{"compound": "the reaction N2H4* → 2 NH2* on Rh(111) precovered with 1.9 (MeCp) per nm²", "system": "1.57 nm² cell", "method": "harmonic transition-state theory on optB88-vdW//rev-vdW-DF2", "remark": "the same calculation in rev-vdW-DF2 missed its lab check on clean surfaces' barriers; any barrier to entering the layer is left out", "log10 γ (reaction probability per gas-phase collision with the surface, no blocking by the layer, 300 °C)": 0.0}
{"compound": "2H-MoS2", "system": "O_S-Ti_Mo pair, 2H polytype, at the measured lattice, charge -2, Cs symmetry", "method": "HSE", "oxygen–titanium bond distance in the defect center [Å]": 2.008}
{"compound": "diamond-cubic Ge", "system": "Ru_Ge, at the measured lattice, charge -1, spin 1/2, about C3v symmetry, nucleus: Ge with 4 Ge at 2.44 to 2.45 Å, 8.08 Å from the atom with the most spin, mean of 3 alike", "method": "PBEsol on HSE06 geometries", "remark": "sensitive to the k-mesh", "atomic spin population (Voronoi partitioning) [electrons]": 0.008}
{"compound": "NH2NH adsorbed on Ru(0001) precovered with 1.9 (MeCp) per nm²", "system": "1.59 nm² cell", "method": "RPBE//rev-vdW-DF2", "remark": "the same calculation in rev-vdW-DF2 missed its lab check on clean surfaces", "energy of formation from NH3(g) and H2(g) [eV]": 1.61}
{"compound": "a shorted capacitor of polar (Pca21) HfO2 (001) between Mo(110) electrodes", "system": "8 cation planes thick, bcc Mo strained to fit the film, abrupt single-domain model, polarization counted from cubic fluorite, with 1/2 O removed for each outermost cation at its top interface, at the top electrode", "method": "r²SCAN+rVV10", "remark": "this method missed its lab check; includes any change in the interface's bonding", "ΔΦB for electrons (P away from electrode − P toward electrode) [eV]": 0.72, "effective screening length of the electrodes [Å]": 0.060}
{"compound": "AlI3 on Al-terminated Al3Ta(110) with a preadsorbed CH3 density of 8.6 × 10¹⁴ cm⁻²", "system": "1.4 nm² cell", "method": "rev-vdW-DF2", "remark": "the layer has a lower arrangement that the search missed", "longest Al-I bond length in the adsorbate [Å]": 2.54}
{"compound": "(010)-oriented β-Ga2O3 with a hydroxylated surface, 5.8 terminal and 5.8 bridge-bonded OH per nm²", "system": "reaction O-Ga(NMe2)2* + H2O → O-Ga(NMe2)(OH)* + HNMe2 (co-reactant's ligand exchange; following O-H* + Ga(NMe2)3 → O-Ga(NMe2)2* + HNMe2; the grafted Ga is bonded to one O and one OH of the surface), 1.37 nm² cell", "method": "rev-vdW-DF2//r²SCAN+rVV10", "remark": "r2SCAN+rVV10 missed its lab check on barriers; a higher saddle may lie on the way; other bonds change too; the path ends above the lowest product, and the step's own rise may be far lower; the saddle covers only a later part of the step", "overall activation energy, largest rise from any state to a later one, with desorption included [eV]": 0.83}
{"compound": "anatase cell of 24 TiO2 units in which gallium replaces 2 of the titanium atoms and 1 oxygen atom is missing", "system": "lowest arrangement found, stress-free, space group Pm, the ideal anatase cell's axes a ≤ b", "method": "r²SCAN+rVV10", "remark": "not checked against measurements", "lattice parameter a [Å]": 3.748, "unit cell parameter b [Å]": 3.795, "unit-cell edge length c [Å]": 9.639, "volume per formula unit [Å^3]": 34.28, "largest absolute difference between a cell angle and 90° [degrees]": 0.2}